DFT results

Zn3KCs2As3 in #189
functional: r²SCAN+rVV10
magnetization M: 0.0 μB/atom

vanadium phosphorus triselenide in #148
functional: r²SCAN+rVV10
magnetization M: 0.0 μB/atom